| Crystal | System | Functional | Remark | Thermochemical threshold energy at 0 K [eV] |
|---|---|---|---|---|
| dissociative attachment of a free electron to an isolated AsCl molecule to form As⁻ and Cl | - | PBE0-D3(BJ)//ωB97X-D3(BJ) | not checked against measurements | 2.44 |
| gas-phase reaction e + AsO2Cl → AsOCl + O⁺ + 2e | - | PBE0-D3(BJ)//ωB97X-D3(BJ) | not checked against measurements | 16.57 |
| the gas-phase dissociative electron attachment e⁻ + IMe → C4H5N2⁻ (SMILES C[N+]1=[C-][N]C=C1) + CH3 | parent molecule: 1,3-dimethylimidazol-2-ylidene | r²SCAN-D4//ωB97X-D3(BJ) | not checked against measurements | 1.29 |
| SiBrI2⁺ formation from gas-phase SiBrI3 (e⁻ + SiBrI3 → SiBrI2⁺ + I + 2e⁻) | - | ωB97M-V//ωB97X-D3(BJ) | not checked against measurements | 10.14 |
| electron ionization of gaseous InF with loss of a neutral fluorine atom to leave In⁺ + 2e⁻ | - | r²SCAN-D4//ωB97X-D3(BJ) | not checked against measurements | 11.30 |
| gas-phase dissociative ionization e⁻ + TiCl(NMe2)2 → TiCl(NMe2) + NMe2⁺ + 2 e⁻ | - | ωB97M-V//ωB97X-D3(BJ) | not checked against measurements; a ground state's spin is unsure; the ion is taken intact, though it has a lower isomer | 12.28 |
| gas-phase ion-pair formation e⁻ + MeCH=NH → CH2CHNH⁺ (rearranged) + H⁻ + e⁻ | parent molecule: ethanimine | B2GP-PLYP-D3(BJ)//ωB97X-D3(BJ) | not checked against measurements | 11.50 |
| gas-phase dissociative electron attachment e⁻ + InH3(NMe3) → InH2(NMe3) + H⁻ | - | CCSD(T)//ωB97X-D3(BJ) | not checked against measurements | 2.47 |
| the gas-phase dissociative ionization e⁻ + NiHCl → NiCl + H⁺ + 2 e⁻ | - | B2GP-PLYP-D3(BJ)//ωB97X-D3(BJ) | not checked against measurements; spin-contaminated; an electronic state is unsure | 16.46 |
| gas-phase dissociative ionization e⁻ + Hf(NEt2) → Hf + NEt2⁺ (rearranged) + 2 e⁻ | - | r²SCAN-D4//ωB97X-D3(BJ) | not checked against measurements; an atom's spin-orbit lowering may be too small | 9.06 |
| the gas-phase dissociative electron attachment e⁻ + RuH2(CO)3 → RuH2(CO)2⁻ + CO | - | ωB97M-V//ωB97X-D3(BJ) | not checked against measurements | 0.07 |
| SbF2⁺ formation from gas-phase SbOF2 (e⁻ + SbOF2 → SbF2⁺ + O + 2e⁻) | - | PBE0-D3(BJ)//ωB97X-D3(BJ) | not checked against measurements | 11.85 |
| gas-phase dissociative ionization e⁻ + SbMe2(SMe) → SbMe(SMe)⁺ + CH3 + 2 e⁻ | - | PBE0-D3(BJ)//ωB97X-D3(BJ) | not checked against measurements | 9.35 |
| gas-phase dissociative ionization e⁻ + InH(NMe2) → InH + NMe2⁺ + 2 e⁻ | - | ωB97M-V//ωB97X-D3(BJ) | not checked against measurements; a ground state's spin is unsure; the ion is taken intact, though it has a lower isomer | 9.87 |
| electron-attachment-induced NH2 loss from gas-phase CoF2(NH2) giving CoF2⁻ | - | ωB97M-V//ωB97X-D3(BJ) | not checked against measurements | -0.44 |
| dissociative attachment of a free electron to an isolated LiCl molecule to form Li⁻ and Cl | - | r²SCAN-D4//ωB97X-D3(BJ) | not checked against measurements | 4.28 |